First-principles data

[r2SCAN+rVV10] bare (111)-oriented iridium surface, C atom (in C14H17Ru; bonded to 3 H and C) of the adsorbed product of the step Ru(EtCp)2 → C14H17Ru* + H* (Ru(EtCp)2 dissociates at a C-H bond of an ethyl's CH3), at a coverage of 0.98/nm² (remark: the product may have lower forms): bond length C-H = 1.09 Å, bond length C-C = 1.53 Å, height above the adsorbate-free surface's top heavy atom = 3.9 Å
[r2SCAN+rVV10] α-cristobalite SiO2(101) with 4.9 single silanols per nm², C atom (in C7H19HfN2O; bonded to 3 H and C; one of 2 alike) of the adsorbed product of the step O-Hf(NEtMe)3* + MeOH → O-Hf(NEtMe)2(OMe)* + HNEtMe (earlier: Hf(NEtMe)4 binds at O-H and loses NEtMe as HNEtMe), coverage 0.61 per nm² (remark: the product may have lower forms): bond length C-H = 1.09 Å, bond length C-C = 1.53 Å, height above the adsorbate-free surface's top heavy atom = 1.7 Å
[r2SCAN+rVV10] bare (-111) surface of monoclinic HfO2, C atom (in C9H17HfN2; bonded to H, 2 C and Hf; one of 5 alike) of the adsorbed product of the step HfCp(NMe2)3 → Hf(C5H5)(NMe2)2* + NMe2*, at a coverage of 0.76/nm² (remark: the product may have lower forms): bond length C-H = 1.08 Å, shortest bond length C-C = 1.41 Å, longest bond length C-C = 1.42 Å, bond length C-Hf = 2.53 Å, height above the adsorbate-free surface's top heavy atom = 2.8 Å
[r2SCAN+rVV10] gaseous 2,3-dimethyl-1,3-butadiene (dmbd), C atom (bonded to 2 H and C; one of 2 alike), molecule in isolation: bond length C-H = 1.08 Å, bond length C-C = 1.34 Å
[r2SCAN+rVV10] bare (111)-oriented copper surface, C atom (in C3H11AlN; bonded to 3 H and N; one of 3 alike) of reacted AlH3(NMe3) (split into C3H11AlN (on Cu) and H (on Cu)), at a coverage of 1.14/nm² (remark: other products may be lower): bond length C-H = 1.09 Å, bond length C-N = 1.48 Å, height above the adsorbate-free surface's top heavy atom = 3.9 Å
[r2SCAN+rVV10] hydroxylated α-Al2O3(0001), with 15.3 bridging OH per nm², C atom (in C3H8HfN; bonded to 3 H and N) of the adsorbed product of the step O-H* + (O)2Hf(NEtMe)2* → (O)3Hf(NEtMe)* + HNEtMe (earlier: Hf(NEtMe)4 binds at O-H and loses NEtMe as HNEtMe, then the grafted group loses NEtMe as HNEtMe to another O-H), coverage 0.73 per nm² (remark: the product may have lower forms): bond length C-H = 1.10 Å, bond length C-N = 1.45 Å, height above the adsorbate-free surface's top heavy atom = 3.5 Å
[r2SCAN+rVV10] 4H-SiC(0001), with one OH on each top Si atom, C atom (bonded to 3 H and C; one of 3 alike) of intact adsorbed AlEt3, coverage 1.02 per nm² (remark: an idealized termination): bond length C-H = 1.09 Å, bond length C-C = 1.54 Å, height above the adsorbate-free surface's top heavy atom = 2.9 Å
[r2SCAN+rVV10] bare (110)-oriented molybdenum surface, C atom (in C5H5; bonded to H and 2 C, and to Mo of the surface) of the adsorbed product of the step RuCp2 → Ru(C5H5)* + C5H5*, at a coverage of 0.89/nm² (remark: the product may have lower forms): bond length C-H = 1.08 Å, bond length C-C = 1.44 Å, bond length C-Mo (to the surface) = 2.25 Å, height above the adsorbate-free surface's top heavy atom = 2.3 Å
[r2SCAN+rVV10] H/Si(100)-(2×1) (1 ML, one H per dimer atom), C atom (in C7H10Ru; bonded to 3 H and C) of the adsorbed product of the step Si-H* + Ru(EtCp)(dmpd) → Si-Ru(EtCp)* + Hdmpd (dmpd = 2,4-dimethylpentadienyl), at a coverage of 0.85/nm² (remark: the product may have lower forms): bond length C-H = 1.09 Å, bond length C-C = 1.52 Å, height above the adsorbate-free surface's top heavy atom = 3.0 Å
[r2SCAN+rVV10] clean CoSi2(111) surface with Si–Co–Si trilayer termination, C atom (in C2H5Zn; bonded to 2 H, C and Zn) of reacted ZnEt2 (split into C2H5Zn (on Co and Si) and C2H5 (on Si)), at a coverage of 0.91/nm² (remark: other products may be lower): bond length C-H = 1.09 Å, bond length C-C = 1.52 Å, bond length C-Zn = 1.98 Å, height above the adsorbate-free surface's top heavy atom = 3.2 Å
[r2SCAN+rVV10] bare (0001)-oriented ruthenium surface, C atom (bonded to 2 H and 2 C) of intact adsorbed EtCOOH, at a coverage of 0.99/nm²: bond length C-H = 1.09 Å, shortest bond length C-C = 1.49 Å, longest bond length C-C = 1.52 Å, height above the adsorbate-free surface's top heavy atom = 4.5 Å
[r2SCAN+rVV10] (0001)-oriented β-Si3N4 with surface concentrations of 6.0 × 10¹⁴ NH2/cm² and 6.0 × 10¹⁴ NH/cm², C atom (in C6H16HfN2; bonded to 3 H and C; one of 2 alike) of the adsorbed product of the step N-H* + N-Hf(NEtMe)3* → (N)2Hf(NEtMe)2* + HNEtMe (earlier: Hf(NEtMe)4 binds at N-H and loses NEtMe as HNEtMe), at a coverage of 0.67/nm² (remark: the product may have lower forms): bond length C-H = 1.09 Å, bond length C-C = 1.53 Å, height above the adsorbate-free surface's top heavy atom = 3.1 Å
[r2SCAN+rVV10] bare TiN(100), C atom (bonded to H and 2 C; one of 5 alike) of intact adsorbed aniline, coverage 0.86 per nm²: bond length C-H = 1.09 Å, bond length C-C = 1.39 Å, height above the adsorbate-free surface's top heavy atom = 2.9 Å
[r2SCAN+rVV10] bare bixbyite In2O3(111), C atom (in C5H7O2; bonded to H and 2 C) of reacted acetylacetone (enol) (split into C5H7O2 (on In) and H (on O)), coverage 0.56 per nm² (remark: other products may be lower): bond length C-H = 1.08 Å, shortest bond length C-C = 1.41 Å, longest bond length C-C = 1.42 Å, height above the adsorbate-free surface's top heavy atom = 1.5 Å
[r2SCAN+rVV10] bare monoclinic ZrO2(-111), C atom (bonded to 3 H and C; one of 2 alike) of intact adsorbed iPrOH, coverage 0.75 per nm²: bond length C-H = 1.09 Å, bond length C-C = 1.51 Å, height above the adsorbate-free surface's top heavy atom = 3.0 Å
[r2SCAN+rVV10] distorted cubic TaN(100) without adsorbates, C atom (in C3H9Si; bonded to 3 H and Si; C-Si 1.92 Å) of reacted SiMe3(NHSiMe3) (split into C3H10NSi (on Ta) and C3H9Si (on Ta)), at a coverage of 0.65/nm² (remark: the thin slab distorts; the surface is metastable, as it has a lower form; other products may be lower): bond length C-H = 1.10 Å, height above the adsorbate-free surface's top heavy atom = 2.2 Å
[r2SCAN+rVV10] clean (110) surface of NiAl, C atom (bonded to 3 H and C) of intact adsorbed EtOH, at a coverage of 1.08/nm²: bond length C-H = 1.09 Å, bond length C-C = 1.51 Å, height above the adsorbate-free surface's top heavy atom = 3.6 Å
[r2SCAN+rVV10] clean (100) surface of germanium with p(2×2) ordering of buckled dimers, C atom (in C2H5; bonded to 2 H and C, and to Ge of the surface) of reacted ZnEt2 (split into C2H5Zn (on Ge) and C2H5 (on Ge)), at a coverage of 0.78/nm² (remark: other products may be lower): bond length C-H = 1.09 Å, bond length C-C = 1.52 Å, bond length C-Ge (to the surface) = 1.98 Å, height above the adsorbate-free surface's top heavy atom = 1.4 Å
[r2SCAN+rVV10] gaseous (tert-butylimido)tris(diethylamido)tantalum (Ta(NtBu)(NEt2)3), C atom (bonded to 3 H and C; C-C 1.53 Å; one of 3 alike), isolated molecule: bond length C-H = 1.09 Å
[r2SCAN+rVV10] gaseous bis(ethylcyclopentadienyl)magnesium (Mg(EtCp)2), C atom (bonded to 2 H and 2 C; one of 2 alike), molecule in isolation: bond length C-H = 1.09 Å, shortest bond length C-C = 1.50 Å, longest bond length C-C = 1.53 Å